Task: estimate the GFN1-xTB (tight binding) result for InGa2AlP4 (space group P-4m2) (+1.5% uniaxial strain along [001]).
Answer: energy relative to the unstrained cell 1.034 meV/atom and uniaxial stress, positive in tension 0.983 GPa

Q: What does PBE0@PBE give for gallium antimonate (GaSbO4) (space group No. 152) (lattice parameters set to GaAsO4 values)?
A: The computed smallest direct gap is 4.393 eV.

Task: estimate the PBE+SOC result for TaHf5C4Si2 (space group P-3m1).
Answer: density of states within about 0.4 eV of the Fermi level 0.260 states/eV per atom

Task: estimate the HSE06 result for ordered Mg0.5Cd0.5Te (space group No. 115).
Answer: computed band gap 2.32 eV

Task: estimate the Stillinger-Weber (force field) result for Hg3STe5Zn3 (space group No. 156).
Answer: shear modulus (Hill average) 16.20 GPa, Young's modulus (Hill average) 43.73 GPa, elastic constant C11 66.67 GPa, elastic constant C12 37.87 GPa, elastic constant C13 36.70 GPa and elastic constant C33 81.35 GPa

Task: estimate the PBEsol result for a sheet of AgCrP2Se6.
Answer: largest spin moment on one atom 2.680 μB

Q: What does HSE06@PBE give for indium gallium aluminum sulfide (In2GaAlS6) (space group No. 187)?
A: The computed band gap is 1.30 eV.

Q: What does PBE give for As2In3P (space group No. 156) (+1% uniaxial deformation along [0001])?
A: The lattice constant a is 4.312 Å, the lattice constant c is 10.70 Å, the density is 5.062 g/cm³, the mean distance to the nearest neighbour is 2.635 Å, the shortest distance from As to its first shell of neighbours is 2.663 Å and the longest distance from As to its first shell of neighbours is 2.692 Å.